Simulation summary

Formula; Space group; System; Theory; Remark; Result
tetragonal PbCsBr3; I4/mcm, no. 140; -; DFT (LDA); doubtful: it includes the strain energy of another functional's geometry; E_f -1.54 eV atom⁻¹
orthorhombic SnMg3Pt3Sb; Pmm2, no. 25; -; DFT-PBEsol; -; density of electronic states g(E) within roughly 0.2 eV on either side of the Fermi level 0.331 states/eV per atom
orthorhombic LiSbO2; Pmma, no. 51; ε_biax = +3% in the (001) plane, all other strains zero; DFT-PBE; doubtful; ΔE vs. the undeformed cell 12.88 meV per atom
monoclinic SiGe2N4; P2_1/m, no. 11; -; GLLB-SC; -; theoretical lowest direct bandgap 4.358 eV